formula; system; theory; remark; result
cyclo[CH2CHCHCHCHCH]* on Si-terminated Mo3Si(110); -; RPBE//rev-vdW-DF2; the same calculation in rev-vdW-DF2 missed its lab check; formation energy (against CH4(g) and H2(g)) 7.45 eV
nitrogen substituting for oxygen in amorphous indium zinc oxide with In:Zn = 5:1; at an O site originally bonded to In at 2.04 Å, In at 2.07 Å, In at 2.11 Å, Fermi level at the conduction band minimum, against ½N2 and ½O2; DFT-HSE06; "a learned potential made the glass; not checked against measurements, and a related check on crystals missed; one site in one model"; "formation energy (charge +1) 4.61 eV; formation energy (charge -1) 4.84 eV"